DFT results

With PET-MAD-S 1.6+D3(BJ) (machine-learned potential), we obtain for Ta2NbSe6H3 (Cm) a bulk modulus B_0 of 51 GPa.
Calculations on ZrTi2WC4 (C2/m) with r2SCAN meta-GGA yield a bulk modulus B_0 of 280 GPa.
Calculations on Sr3LiIn2 (P2/m) with MACE-MPA-0 (machine-learned potential) yield a bulk modulus B_0 of 23 GPa.
With GGA-PBEsol, we obtain for Rb3RhCl6 (P-3m1) a bulk modulus B_0 of 9 GPa.
Calculations on Mg2TaN3 (C2/c) with SevenNet-0 (machine-learned potential) yield a bulk modulus B_0 of 142 GPa.
With r2SCAN meta-GGA, we obtain for YRhZn2Cd2 (Imm2) (remark: doubtful: the cell is unstable against strain in DFT) a bulk modulus B_0 of 101 GPa.
Calculations on Ag4TeSeS6 (P1) with PET-MAD-S 1.6 (machine-learned potential) yield a bulk modulus B_0 of 30 GPa.
Calculations on Y3UBi4 (Pm-3m) with r2SCAN meta-GGA yield a bulk modulus B_0 of 57 GPa.